Ba2Cd (I4/mmm), (110) surface, 8.9 Å film | DFT-r2SCAN | calculated electronic band gap: 0.00 eV
Ca2N2Sr (11-20) surface (P-3m1), 9.8 Å film | DFT-PBEsol | calculated electronic band gap: 0.70 eV
BeGeLi2Se4 (I-4) | HSE03 | calculated electronic band gap: 2.70 eV
Ag5Se (P-62m) | HISS | calculated electronic band gap: 0.00 eV